DFT results

| Crystal | Symmetry | System | Method | Remark | Result |
|---|---|---|---|---|---|
| P-substituted Si dangling bond back-bonded to two C and one N near the interface between nitrided SiO₂ and 4H-SiC(11-20) | - | 0.7 Å from interface 1, 4H-SiC side | HISS | one site in one model; one charge is only metastable; the same calculation in HSE06 missed its lab check | ε(+2/+1) − E_VBM, 4H-SiC -0.18 eV; ε(0/-1) − E_VBM, 4H-SiC 4.63 eV; ε(0/-2) − E_VBM, 4H-SiC 4.38 eV; ε(-1/-2) − E_VBM, 4H-SiC 4.13 eV |
| amorphous Al₂O₃ with a surface OH density of 7.2 nm⁻² | - | surface O atom (bonded to Al, and to Ti of the adsorbate; 0.1 Å below the adsorbate-free surface's top heavy atom) beside the adsorbed product of the step O-H* + TiCl4 → O-TiCl3* + HCl, adsorption density 0.90 nm⁻² | r2SCAN+rVV10 | one small patch, and a learned potential made the glass; the surface is metastable, as it has a lower form; the product may have lower forms | length of the O–Al bond 1.79 Å; surface–adsorbate O–Ti bond length 1.70 Å |
| amorphous 2:1:3 indium-gallium-zinc oxide | - | O atom (bonded to 2 In and 1 Ga; 2.96 Å from the defect) at interstitial H (charge -1; as H on metal; nearest metals Zn at 1.7 Å, In at 1.9 Å, Zn at 2.9 Å, Zn at 3.4 Å and Ga at 3.5 Å) | r2SCAN | not checked against measurements; a learned potential made the glass; usually not the lowest form at this charge; includes a lasting rearrangement of the glass; without the cell's charged background, about 0.2 eV higher per unit of positive charge; with the core hole its sign may differ | initial-state O 1s core-level binding energy shift relative to the O average in the defect-free film -0.46 eV; initial-state oxygen 1s core-electron binding energy minus that of the same atom without the defect 0.16 eV |
| interstitial Ti in amorphous Ir₄₅Ta₅₅ | - | atom relaxed after insertion at the largest voids, unweighted mean over sites | RPBE on r2SCAN geometries | not checked against measurements; a learned potential made the glass | incorporation energy with respect to bulk Ti -0.12 eV; dissolution energy at the saddle point of the lowest-barrier hop, relative to bulk Ti 1.30 eV |
| interstitial Ti in amorphous SiO₂ | - | lowest-energy site per supercell, averaged over supercells | PBEsol on r2SCAN geometries | not checked against measurements; a learned potential made the glass | (2+/3+) CTL above the VBM 1.17 eV; (+/2+) CTL above the VBM 1.68 eV; (0/+) CTL above the VBM 3.73 eV |
| α-quartz SiO2(10-10) with 7.6 vicinal silanols per nm², after adsorbing 3.1 HF per nm² | - | 1.31 nm² cell | r2SCAN+rVV10 | - | change in the vacuum level from the unmodified surface, with potentials aligned deep in the slab -0.33 eV |
| wurtzite-phase ZnO(0001) with a bridging OH density of 5.6 nm⁻² | - | etch step *Zn + *OH + HF(g) + H2O(g) → *Zn-F + H2O(g) + H2O(g) (HF turning OH into H2O, with H2O as the proton's relay), 1.08 nm² supercell | HSE06-D3(BJ)//r2SCAN+rVV10 | not checked against measurements; a higher saddle may lie on the way; other bonds change too; the polar slab has an unscreened field; the saddle covers only a later part of the step; the saddle covers only part of the step | reverse barrier from the adsorbed products 0.55 eV |
| argutite (GeO₂) | - | complex formed by a vacancy on the Ge sublattice and Sb on the Ge site, defect charge of -3 | r2SCAN | - | ⟨q_Bader⟩ over 2 O atoms at 1.4 Å from the defect centre -1.24 e; ⟨q_Bader⟩ over 2 O atoms at 2.4 Å from the defect centre -1.20 e; ⟨q_Bader⟩ over 2 O atoms at 2.5 Å from the defect centre -1.31 e; ⟨q_Bader⟩ over 2 O atoms at 3.1 Å from the defect centre -1.27 e; Bader atomic charge at a single Ge site (distance to defect centre: 3.1 Å) 2.58 e; ⟨q_Bader⟩ over 2 O atoms at 3.2 Å from the defect centre -1.30 e |
| β-Si₃N₄ | #176 | complex formed by O on the N site and B on the Si site, 3-coordinate N site, mean N–Si bond length 1.74 Å, spin-only moments 1 μB (charge -1) and 0 μB (charge -2), charge -1 in a higher-lying local minimum | r2SCAN + one-dimensional multiphonon theory with HSE06 coupling | one charge is never the lowest (negative U); the pair isn't bound at some charges; such values missed their lab check badly, and real capture can be far faster | electron-capture cross section of the -1 charge state at 300 K, direct multiphonon process 2.7e-17 cm² |
| cubic Sc₂O₃ | #206 | N interstitial, using elemental reference phases for the atomic chemical potentials | rev-vdW-DF2 with HSE06 band edges | a lower state may be missing; not checked against measurements | E_form (E_F at midgap) 3.93 eV; preferred defect charge q with the electron chemical potential at mid-gap -1 e |
| H diffusion into the Si/Ti-terminated TiSi(210) surface | - | axes b < c < a, 1.0 H atoms/nm², from its most stable site up to 2.15 Å deep to that 2.15 to 4.3 Å deep, no tunneling | rev-vdW-DF2 + harmonic transition-state theory | not checked against measurements | rate constant at 200 °C expressed as log₁₀(k/s⁻¹) 3.4; rate constant at 300 °C expressed as log₁₀(k/s⁻¹) 5.1; rate constant at 400 °C expressed as log₁₀(k/s⁻¹) 6.3 |
| GaP (F-43m) with C replacing 3.12% of the Ga atoms (7.7×10²⁰ cm⁻³) | - | regularly spaced neutral dopants, constrained to the pristine r2SCAN cell, no SO coupling | r2SCAN | not checked against measurements | calculated dopant-induced band-gap change ΔE_g between host-derived band edges -0.059 eV |
| amorphous 2:1:2 indium-gallium-zinc oxide | - | Zn atom (bonded to 3 O; to 4 O without the defect; 1.46 Å from the defect) at an O vacancy (charge 0; the missing O was bonded to 1 In and 3 Zn; nearest metals Zn at 1.5 Å, In at 1.9 Å, Zn at 2.3 Å, Zn at 2.5 Å and Zn at 3.7 Å) | LAK on r2SCAN geometries | such values missed their lab check; a learned potential made the glass; the sign means little, as η is near 1 | C_Q (e²qQ/h) of ⁶⁷Zn 19.0 MHz |
| single Cl atom adsorbed on a free-standing 2H-MoS₂ monolayer at +4% biaxial strain | - | - | r2SCAN+rVV10 | not checked against measurements | binding energy of the free neutral atom to the sheet (positive if bound) 0.88 eV |
| amorphous phase of TiO₂ | - | reaction Ti-O + HBr → Ti-Br + H-O of one molecule with one Ti-O bond, single site chosen for a low-energy TS and product: bond length 2.08 Å, Ti under attack bound to 5 O, departing O bound to 2 Ti with a bond angle of 143° | PBE0-D3(BJ) on r2SCAN+rVV10 geometries | the same calculation in r2SCAN+rVV10 missed its lab check on reaction energies; a learned potential made the glass; other bonds change too; the search is unsure in glasses with a metal; the molecule falls apart with no barrier; the attacked bond doesn't fully break | reaction energy ΔE referenced to the isolated molecule and the bare glass, negative if favorable -0.62 eV |
| monoclinic HfO2 | P21/c | Lu on Hf's site next to Lu on Hf's site, charge -1, spin 1/2, about C1 symmetry, nucleus: Hf with 7 O at 2.05 to 2.21 Å, 2.1 Å from the atom with the most spin | HSE06 | this charge is never the stable one | net spin within the atom's Voronoi cell -0.015 electrons; s contribution to the site's PAW-sphere spin magnetisation -0.001 electrons; site-projected net spin of p character (PAW sphere) -0.001 electrons; atomic d spin population ρ_d (PAW sphere) -0.016 electrons |
| Al(CH₃)₃ adsorbed on an aluminum-terminated Al₃Ti(110) slab precovered with 10.0 chlorine atoms per nm² | - | 1.4 nm² surface supercell | rev-vdW-DF2 | this method missed its lab check on clean surfaces; the surface itself rearranges; an adsorbed state may be short-lived; the layer has a lower arrangement that the search missed; may include a further rebuilding of the surface; it binds differently on the clean surface | change in adsorption energy relative to the clean surface (positive = weaker binding) 0.38 eV |
| AlN | - | complex formed by a vacancy on the N sublattice and Zn on the Al site, net spin moment: 0 μB for charge 0, 1 μB for charge -1 | DD-r2SCAN | from an extrapolated curve; such barriers missed their lab check, and real ones can be far lower | ΔE_b for electron capture, q = 0 (classical, from potential energy curves along the configuration coordinate) 0.05 eV |
| Ni₂Al₃ | #164 | D5₁₃ lattice, pulled along [0001], other five stress components held at zero | PBEsol | - | tensile stress (true) at 1% extension 2.66 GPa; tensile stress (true) at 2.5% extension 6.30 GPa; tensile stress (true) at 5% extension 11.1 GPa; tensile stress (true) at 7.5% extension 14.8 GPa; tensile stress (true) at 10% extension 17.7 GPa; tensile stress (true) at 12.5% extension 19.7 GPa |
| As-substituted ZnO (P63mc, Zn-site dopant fraction 2.78%, dopant concentration 1.2×10²¹ cm⁻³) | - | neutral-dopant supercell, cell held at the pristine r2SCAN lattice, mirror-only site symmetry, spin-orbit coupling omitted | LAK on r2SCAN geometries | not checked against measurements; another form is close in energy, and other methods may prefer it | E_F − E_C (rigid-band approximation, undoped host at the same electron concentration) 1.181 eV; rigid-band DOS at E_F of the host at the same n-type carrier concentration 2e+21 per eV per cm³ |
| 0.5 ML O(3-fold hollow)/Mo(110)-(2×1) | - | surface Mo atom (bonded to 2 O and 10 Mo, and to C of the adsorbate; 1.1 Å below the adsorbate-free surface's top heavy atom) beside the adsorbed product of the step InMe3 → InMe2* + Me*, adsorption density 0.89 nm⁻² | r2SCAN ΔSCF on r2SCAN+rVV10 geometries | its lab check passed, but had no case like this; the product may have lower forms | Mo 3d5/2 core-level binding energy relative to E_F (calibrated against one experimental peak) 228.36 eV; Mo 3d5/2 binding energy shift relative to the substrate peak 0.46 eV; Mo 3d5/2 core-level shift excluding final-state screening, relative to the same line of the substrate 0.57 eV; final-state term of ΔE_B(Mo 3d5/2) relative to the substrate peak -0.11 eV |
| anatase TiO₂ with 3 B_Ti + 1 B_i per 16 f.u. | - | energetically preferred among sampled configurations, mechanically free | r2SCAN+rVV10 | this method missed its lab check; the rutile cell can't hold a distortion that may lower it; these methods wrongly put other TiO2 phases below rutile | relative energy (rutile = 0) 60.5 meV per formula unit |
| Sc(Me-amd)Cp adsorbed on Sc/Si-terminated ScSi(010) (axes c < a < b) | - | Me-amd: N,N'-dimethylacetamidinate | rev-vdW-DF2 | - | d_max(C-C) within the adsorbate 1.50 Å |
| amorphous gallium zinc oxide with an atomic Ga:Zn ratio of 1:1 | - | O atom (neighbours Ga at 1.83 Å (which has 4 O), Zn at 1.91 Å (4 O), Zn at 1.94 Å (3 O); 3.03 Å from the defect) at an O vacancy (charge 0; the missing O was bonded to 1 Ga and 2 Zn; nearest metals Ga at 1.5 Å, Zn at 1.6 Å, Zn at 1.8 Å, Zn at 2.9 Å and Zn at 3.8 Å), 1 eV broadening applied, energy calibrant: measured ZnO peak | r2SCAN with a full core hole | such values missed their lab check; a learned potential made the glass | O K-edge absorption onset at a cross section of 0.25 Mb 532.00 eV; E_centroid (O K-edge XAS, 528–548 eV) 538.49 eV; energy of the sole O K-edge XANES peak 535.6 eV |
| SiH3(NMe2) adsorbed on bare monoclinic ZrO2(001) | - | coverage 0.93 per nm², reacted: split into SiC2H8N (on O and Zr) and H (on Zr), 1 Si-H bond opened | ωB97M-V//r2SCAN+rVV10 | not checked against measurements; the surface is metastable, as it has a lower form; other products may be lower | E_ads for reactive adsorption from the gas phase (negative if exothermic) -2.96 eV |
| dissociation of adsorbed CH₃OH into CH₂OH* and H* on Ru(10-15) bearing 1.2 2,4-dimethylpentadienyl per nm² | - | 1.69 nm² cell, dmpd: 2,4-dimethylpentadienyl | harmonic transition-state theory on rev-vdW-DF2 | this method missed its lab check on clean surfaces' barriers; any barrier to entering the layer is left out | log10 of the reactive sticking probability at 300 °C, assuming no blocking by the layer -0.2 |
| cubic diamond (C) | - | substitutional Hg impurity, defect charge of -2 | r2SCAN | such values missed their lab check; one k-point can split like atoms by about 0.3 eV | mean C 1s BE shift vs. defect-free bulk in the initial-state approximation (3 atoms 1.9 Å from the defect centre, lower-valued of 2 groups at this distance) -3.93 eV; initial-state C 1s core-level binding energy shift relative to the pristine crystal for an atom 1.9 Å from the defect center (higher value of 2 inequivalent site types at that distance) -3.85 eV; C 1s core-electron binding energy shift ΔCEBE referenced to defect-free bulk (initial-state model, mean of 11 atoms at a distance of 2.6 Å from the defect centre) -1.63 eV |
| 4H-SiC | P63mc | B on C's site next to interstitial F, 4H polytype, charge -1, spin 1/2, on the quasi-cubic site of C, about Cs symmetry, nucleus: C with 4 Si at 1.87 to 1.89 Å, 3.02 Å from the atom with the most spin, mean of 2 alike | HSE06 | this charge is never the stable one | A_iso(¹³C) 11.8 MHz; anisotropic ¹³C HFC A_aniso (A∥ = A_iso + 2A_aniso) 3.41 MHz; net spin within the atom's Voronoi cell 0.030 electrons; s contribution to the site's PAW-sphere spin magnetisation 0.002 electrons; site-projected net spin of p character (PAW sphere) 0.016 electrons |
| amorphous indium gallium oxide with an atomic In:Ga ratio of 1:1 | - | Ga atom (bonded to 4 O; 2.28 Å from the defect) at interstitial H (charge -1; as a hydroxyl; nearest metals Ga at 2.3 Å, Ga at 2.5 Å, In at 2.5 Å, In at 3.2 Å and In at 3.2 Å) | r2SCAN | not checked against measurements; a learned potential made the glass; metals trap two of the electrons, and in HSE06 such forms are almost never as stable as charge +1; includes a lasting rearrangement of the glass; without the cell's charged background, about 0.2 eV higher per unit of positive charge; with the core hole its sign may differ | initial-state Ga 1s core-level binding energy shift relative to the Ga average in the defect-free film -0.04 eV; initial-state gallium 1s core-electron binding energy minus that of the same atom without the defect -0.03 eV |
| P-4m2 phase of InAlP₂ with carbon substituted for 6.25% of its indium atoms (6.8×10²⁰ dopants per cm³) | - | long-range-ordered alloy, q = 0 dopant with periodic images, r2SCAN lattice of the undoped host, site point group m, no SOC | r2SCAN | not checked against measurements; another form is close in energy, and other methods may prefer it | total spin moment per impurity 1 μ_B; local magnetic moment of C 0.36 μ_B; spin moment on the atoms adjacent to C 0.04 μ_B |
| MgO | - | complex formed by Ti on the Mg site and Na on the Mg site, charge 0, spin 1/2, about Cs symmetry, nucleus: O with 1 Ti at 1.98 Å, 4 Mg at 2.04 to 2.22 Å and 1 Na at 2.24 Å, 1.98 Å from the atom with the most spin | r2SCAN on HSE06 geometries | in a test radical the isotropic part was over 25% off the all-electron value | isotropic hyperfine parameter a for ¹⁷O 3.08 MHz; ¹⁷O anisotropic HFCC A_aniso (A∥ = A_iso + 2A_aniso) 0.52 MHz |
| a-SiOₓ (x = 1.75, Si₄₀O₇₀ model) | - | reaction Si-O + H2 → Si-H + H-O of one molecule with one Si-O bond, for one representative 1.61 Å Si–O bond, attacked Si coordinated by 4 O, leaving O by 2 Si, Si–O–Si angle 123° | r2SCAN+rVV10 | not checked against measurements; the glass is a bond-switching model | reactant complex energy with respect to the isolated molecule and the empty glass -0.09 eV |